Simulation summary

* pristine (001) facet of m-HfO₂, surface Hf atom (bonded to 4 O, and to 2 Cl of the adsorbate; 0.8 Å below the adsorbate-free surface's top heavy atom) beside reacted TaCl5 (split into Cl4Ta (on Hf and O) and Cl (on Hf)), at a coverage of 0.95/nm²: PBEsol ΔSCF on r²SCAN+rVV10 geometries (remark: its lab check passed, but had no case like this; the surface is metastable, as it has a lower form; its calibration, in a metal, may not carry over; other products may be lower; less sure for a transition metal in a compound) Hf 4f7/2 binding energy (referenced to the vacuum level of the adsorbate-free surface, calibrated to one measured line) 21.99 eV